DFT results

HgC4F6 [#2]
functional: HSE06
calculated band-gap energy: 4.98 eV

Cs2Te2 [#55]
functional: r²SCAN
density: 4.71 g/cm³
signed distance to the hull of all other phases (positive above): -32 meV/atom
cohesive energy (E_coh): 2.56 eV atom⁻¹

InAl2N3 [#36]
functional: G0W0@r2SCAN (with r2SCAN's spin-orbit coupling added)
calculated min. direct gap (G0W0, incl. SOC): 3.91 eV
calculated G0W0+SOC direct–fundamental gap difference: 0.00 eV

In2Sn3S7 [#11]
functional: HSE06
minimum direct CB1–CB2 splitting near the CBM (HSE06, up to 5 eV): 0.00 eV

ordered Hg0.8Zn0.2S [#160]
functional: r²SCAN
calculated band-gap energy: 0.11 eV

PbLa2Se4 [#122]
functional: HSE06
calculated smallest valence-to-conduction band separation at the same k-point: 2.54 eV
measured: PbLa2Se4 (I-43d): band gap 1.26 eV (p-type)

Mg2RuSi2 [#12]
functional: linear response in r2SCAN
dimensionless e-ph coupling constant: 0.37

MgHg2Se3 [#44], temperature: 300, mass of: Se, mass: 32.1
functional: Boltzmann equation in r2SCAN+rVV10, with Se's mass set to 32.1
relative coherence contribution to the lattice thermal conductivity at 300 K (BTE, r2SCAN, one element's mass changed): 17.46 %
4-phonon to total scattering rate ratio τ_4ph⁻¹/τ_tot⁻¹ for heat-carrying modes with one element's mass rescaled (phonon BTE, r2SCAN, 300 K): 38.2 %
phonon mean free path at 50% cumulative lattice thermal conductivity at 300 K (BTE, r2SCAN, one element's mass changed): 6.8 nm
κ_L along a at 300 K (BTE, r2SCAN, one element's mass modified): 1.32 W/m-K
b-axis lattice thermal conductivity at 300 K (BTE, r2SCAN) with the atomic mass of one element changed: 0.37 W/m-K
κ_L along c at 300 K (r2SCAN BTE, mass of one atomic species changed): 0.51 W/m-K

Cu3TiO4 [#10]
functional: r2SCAN+U
maximum local magnetic moment: 0.69 μB
saturation magnetic polarisation J_s: 0.00 T
lowest energy among non-FM spin configurations, referenced to FM: -2 meV per magnetic atom

Zr3TaC4 [#166]
functional: r2SCAN, from the Fermi surface
average Drude plasma frequency: 4.73 eV

CdS (cadmium sulphide) [#186], (11-20) facet
functional: r²SCAN
IP: 6.27 eV
measured: CdS (phase not stated): ionisation energy 7.26 eV (photothreshold)

Ru2SeS3 [R-3], temperature: 600, bands: hse06, carriers: electrons, doping: 19
functional: r2SCAN's bands fitted to HSE06's (with spin-orbit coupling)
bandgap of the input band structure (HSE06 with SOC): 1.36 eV